DFT results

## TaSe2 (R-3m)
rev-vdW-DF2 results
remark: without LO-TO splitting
highest optical phonon frequency at Γ: 261 1/cm

## Sc2CrMn2Fe (C2/m)
r2SCAN meta-GGA results
remark: doubtful; without LO-TO splitting
highest optical phonon frequency at Γ: 302 1/cm

## sodium digermanate (No. 12), lattice fixed to that of Na₂Ti₂O₅
r2SCAN meta-GGA results
remark: doubtful: two programs disagree under PBEsol
calculated min. direct gap: 1.476 eV

## BaMgPd₂Ag₂ (No. 164)
r2SCAN meta-GGA results
remark: without LO-TO splitting
highest optical phonon frequency at Γ: 186 1/cm